a single Ti adatom on bare WC(0001), ending in W
functional: r2SCAN+rVV10
distance to the closest W atom at the transition state for the easiest surface hop: 2.57 Å
saddle-point height over the outermost atom of the clean surface, lowest-energy hopping path: 2.08 Å
atoms-in-molecules (AIM) charge at the saddle point of the minimum-barrier hop: 0.76 e
magnitude of the adatom's Hirshfeld magnetic moment (spin only) at the easiest hop's transition state: 1.70 μ_B

gaseous AlH2(hmds), name: (bis(trimethylsilyl)amido)dihydridoaluminium
functional: G0W0@ωB97X-D3(BJ)//ωB97X-D3(BJ)
remark: not checked against measurements
EB of occupied level 2 (numbered from the HOMO, degenerate levels grouped): 10.4 eV
EB of occupied level 3 (numbered from the HOMO, degenerate levels grouped): 10.8 eV
EB of occupied level 4 (numbered from the HOMO, degenerate levels grouped): 10.9 eV
EB of occupied level 5 (numbered from the HOMO, degenerate levels grouped): 10.9 eV
EB of occupied level 6 (numbered from the HOMO, degenerate levels grouped): 11.7 eV
EB of occupied level 7 (numbered from the HOMO, degenerate levels grouped): 12.0 eV

hydroxylated monoclinic HfO2(-111), with 2.3 terminal OH and 2.3 bridging OH per nm², reaction O-H* + O-SiH(NMe2)2* → (O)2SiH(NMe2)* + HNMe2 (later ligand exchange; following O-H* + SiH(NMe2)3 → O-SiH(NMe2)2* + HNMe2; the grafted Si is bonded to one O of the surface), 1.31 nm² cell
functional: rev-vdW-DF2//r2SCAN+rVV10
remark: r2SCAN+rVV10 missed its lab check on barriers; a higher saddle may lie on the way; other bonds change too; the by-product is still bonded
transition-state energy relative to the adsorbed products: 0.15 eV

quartz (silica) [P3_221], N–Hf defect pair (N_O–Hf_Si), charge +1, spin 1, about C1 symmetry, nucleus: O with 2 Si at 1.59 to 1.62 Å, 2.72 Å from the atom with the most spin
functional: HSE06 hybrid DFT
isotropic ¹⁷O HFCC: -0.84 MHz
axial component of the ¹⁷O hyperfine tensor, (A∥ − A_iso)/2: -2.64 MHz
¹⁷O nuclear quadrupole coupling e²Qq/h: -5.25 MHz
electric field gradient asymmetry parameter: 0.30
Voronoi spin population of the atom: 0.031 electrons
p-projected spin magnetization within the atom's PAW sphere: 0.028 electrons

dissociation of adsorbed CH3OH into adsorbed CH2OH and H on C6H6-precovered Mo(321) (1.2 C6H6 per nm²), 1.67 nm² cell
functional: rev-vdW-DF2
remark: this method missed its lab check on clean surfaces' barriers; any barrier to entering the layer is left out
ETS − E(gas-phase reactant): -0.35 eV

hydroxylated rutile SnO2(110) with 4.7 terminal OH and 4.7 bridging OH per nm², reaction O-H* + O-SnMe3* → (O)2SnMe2* + CH4 (later ligand exchange; following O-H* + SnMe4 → O-SnMe3* + CH4; the grafted Sn is bonded to one O of the surface), 1.29 nm² cell
functional: transition-state theory on HSE06-D3(BJ)//r2SCAN+rVV10
remark: r2SCAN+rVV10 missed its lab check on barriers; sensitive to the slab's thickness
log10[k(100 °C)/s⁻¹]: -3.4
log10[k(200 °C)/s⁻¹]: 0.0
log10[k(300 °C)/s⁻¹]: 2.1
log10[k(400 °C)/s⁻¹]: 3.6

reaction HfCpN* + H* → HfN* + CpH* on Hf/N-terminated HfN(100)
functional: rev-vdW-DF2
remark: this method puts whole depositions too far uphill
reaction energy at infinite separation of the adsorbed species: 1.13 eV

an O vacancy with added 2 F near the interface of SiO2 on Si0.75Ge0.25(001) strained to Si, 0.4 Å into the amorphous SiO2 from interface 1
functional: HISS
remark: one site in one model; not checked against measurements
binding energy of 2 F relative to free atoms (positive = bound), in charge state +2 before and after: 11.46 eV
binding energy of 2 F relative to free atoms (positive = bound), in charge state 0 before and after: 10.17 eV
Eb relative to 2 isolated F atoms (Eb > 0 if bound), EF at the valence band maximum of Si0.75Ge0.25: 10.17 eV
binding energy w.r.t. 2 gas-phase F atoms (positive when bound), mid-gap Fermi level of Si0.75Ge0.25: 10.17 eV
dissociation energy into 2 free F atoms, Fermi level at the CBM of Si0.75Ge0.25: 10.17 eV

amorphous In-Ga-Zn-O (In:Ga:Zn = 3:1:1), In atom (bonded to 5 O; 3.26 Å from the defect) at an O vacancy with one H 2.7 Å away (charge -1; as H on metal; the missing O was bonded to 2 In and 1 Ga; the metals nearest to the vacant site are In at 1.5 Å, Ga at 1.7 Å, In at 2.9 Å, Zn at 3.2 Å and In at 3.3 Å)
functional: r2SCAN meta-GGA
remark: such values missed their lab check, which had only other elements; a learned potential made the glass; metals trap two of the electrons, and in HSE06 such forms are almost never as stable as charge +1; includes a lasting rearrangement of the glass
indium-115 quadrupolar coupling C_Q: -213 MHz
quadrupolar asymmetry parameter ηQ: 0.77

gaseous ScCl3(py), name: trichloro(pyridine)scandium
functional: ωB97M-V//ωB97X-D3(BJ)
C 2p character of the added electron's orbital in the geometry-optimised anion: 70 %
N 2p character of the added electron's orbital in the geometry-optimised anion: 20 %
Sc 3d character of the added electron's orbital in the geometry-optimised anion: 5 %
residual weight of the relaxed anion's extra-electron orbital after projecting out the occupied free-atom shells: 4 %
root-mean-square orbital radius r_rms of the excess electron (relaxed anion): 2.1 Å

atomic B on the TiN(100) surface, 1.4 B atoms/nm², most stable site
functional: rev-vdW-DF2
h_B above the clean-surface top atomic plane: 1.26 Å
shortest B–N distance: 1.37 Å
net Bader charge of B: 0.49 e

the reaction Ru(dmbd)* → Ru* + dmbd* on Al/Ru-terminated RuAl(110), dmbd: 2,3-dimethylbutadiene
functional: harmonic transition-state theory on rev-vdW-DF2
remark: this method missed its lab check on barriers; a much lower path may exist; DFT didn't follow the whole path
lg(k_fwd/s⁻¹) at 200 °C: -1.0
lg(k_fwd/s⁻¹) at 300 °C: 1.0
lg(k_fwd/s⁻¹) at 400 °C: 2.4
base-10 logarithm of the per-site reverse rate constant in s⁻¹ at 300 °C and unit coverages: 3.4

ordered Hf0.5Zr0.5O2 [Pc], vacancy–Ga defect pair (V_O–Ga_Hf), polar orthorhombic phase, Hf and Zr in alternate (001) planes, charge -2, spin 1/2, on the O site with 2 Hf and 1 Zr at a mean 2.11 Å, about C1 symmetry, nucleus: Zr with 7 O at 2.04 to 2.25 Å, 3.52 Å from the atom with the most spin
functional: r2SCAN on HSE06 geometries
remark: hardly checked against measurements for such a metal; much of the isotropic part may be the PAW potential's error; the isotropic part is numerically unsure by about 3 MHz; the orbital term is left out, and may be large; the isotropic part lacks core polarization; in a test radical the isotropic part was over 25% off the all-electron value
a_iso(⁹¹Zr): -7.43 MHz

amorphous In-Ga-Zn-O (In:Ga:Zn = 1:1:2), O atom (bonded to 1 In and 2 Ga; 3.39 Å from the defect) at an O vacancy (charge +2; the missing O was bonded to 2 Ga and 1 Zn; nearest metals Zn at 2.6 Å, Ga at 2.9 Å, Ga at 3.0 Å, Zn at 3.1 Å and Zn at 3.2 Å)
functional: r2SCAN meta-GGA
remark: such values missed their lab check; a learned potential made the glass; includes a lasting rearrangement of the glass
¹⁷O QCC (C_Q): 6.74 MHz
quadrupolar asymmetry parameter ηQ: 0.21

reaction Ti(N(CH3)2)4* → Ti(N(CH3)2)3* + N(CH3)2* on Si-terminated C54-TiSi2(111) precovered with 8.8 Si per nm², 1.82 nm² cell
functional: RPBE//rev-vdW-DF2
remark: the barrier may be far too high, as the path may not begin at the reactant's lowest pose; the search may have missed a lower arrangement of the layer; the clean surface was searched harder than the layer; it binds differently on the clean surface; the clean surface's cell may differ in width
difference in gas-referenced transition-state energy between the covered and clean surfaces (covered − clean): 0.52 eV

gas-phase dissociation LaCl3(NMe3)⁺ (in loosely held pieces) → LaCl2(NMe3)⁺ + Cl
functional: ωB97M-V//ωB97X-D3(BJ)
remark: not checked against measurements
E_diss at 0 K: 2.09 eV

reduced-density amorphous InGaZnO4 (ρ = 5.53 g cm⁻³), Ga atom (neighbours O at 1.84, 1.84 and 1.89 Å; H at 1.60 Å; nearest metal Ga at 3.07 Å; 1.6 Å from the defect) at an O vacancy holding one H (charge 0; as H on metal; the missing O was bonded to 1 In, 1 Ga and 1 Zn; nearest metals Ga at 1.7 Å, Zn at 2.2 Å, In at 2.3 Å, Ga at 2.8 Å and Ga at 3.3 Å)
functional: HSE06 on r2SCAN geometries
remark: a learned potential made the glass; it may ionize in a larger cell; this form is never the stable one in HSE06
spin-up minus spin-down s-electron count in the atomic PAW sphere: 0.015 electrons
p-projected spin density integrated over the atomic PAW sphere: 0.020 electrons
atomic d spin population ρd within the PAW radius: 0.002 electrons

B in a subsurface interstitial site below the Al-terminated (110) face of TiAl in the γ phase, indices of the four-atom cell, 1.5 B atoms/nm², most stable site up to 2.15 Å deep
functional: rev-vdW-DF2
frequency ν of the softest of the three localized B modes with the host held fixed: 590 cm^-1
ν_mid(B) (middle of 3 modes, fixed host): 619 cm^-1
highest of the three B normal-mode frequencies in a rigid host: 663 cm^-1

Ru [P63/mmc], Ti-S pair (Ti on Ru's site and S on Ru's site), 96-site supercell
functional: PBEsol on rescaled r2SCAN geometries
remark: the same calculation in r2SCAN missed its lab check on indium's pairs in Cu and Ag
binding energy Eb in the most energetically favorable arrangement identified (positive values indicate attraction): 0.328 eV

amorphous GaZnO_x (Ga/Zn = 1/2), Zn atom (bonded to 4 O; 3.47 Å from the defect) at interstitial H (charge +1; as a hydroxyl; nearest metals Zn at 2.4 Å, Zn at 2.5 Å, Ga at 2.6 Å, Zn at 2.7 Å and Ga at 3.4 Å)
functional: HSE06 on r2SCAN geometries
remark: such values missed their lab check; a learned potential made the glass; includes a lasting rearrangement of the glass
⁶⁷Zn quadrupole coupling constant (C_Q): 18.9 MHz

near-interface Si dangling bond (back bonds to two Si, one O) with H added, Hf0.5Zr0.5O2/SiO2 on Si(001), 0.6 Å into the Si from interface 1, the upper (001) face of Si against SiO2
functional: HISS
remark: one site in one model; shallow levels aren't counted; a lower structure may be missing
charge state stable for all Fermi levels in the Si band gap: 0.00 e

zinc-blende Ge0.5Si0.5, vanadium-for-Si substitution
functional: r2SCAN meta-GGA
remark: this charge state isn't settled
net atomic charge of V from Bader analysis, defect charge state 0: 1.02 e

w-Zn0.67Mg0.33O with 8.33% Sc and 4.17% compensating vacancies on the cation sublattice, stress-free, one quasi-random Zn26Mg16Sc4O48 cell
functional: r2SCAN meta-GGA
remark: not checked against measurements; functionals disagree widely
electromechanical coupling coefficient k_t²: 26.7 %

Ni substituting for Si at the (114)[1-10] symmetric tilt grain boundary in C11b WSi2, substituting for Si 2.6 Å from the boundary plane, one solute atom per 0.82 nm²
functional: r2SCAN meta-GGA
remark: not checked against measurements
E_seg vs. substitutional solute in bulk WSi2 (E_seg < 0: segregation favored): -0.76 eV